Calculated properties

With r²SCAN, we obtain for the BiLa$_{3}$O$_{6}$(0001) surface in R-3 an EA (semi-local DFT) of 0.59 eV and a semilocal IP of 3.70 eV.
With r²SCAN, we obtain for the La$_{2}$Si$_{3}$O$_{9}$(10-10) surface in P6$_{3}$/m an EA (semi-local DFT) of 1.77 eV and a semilocal IP of 6.85 eV.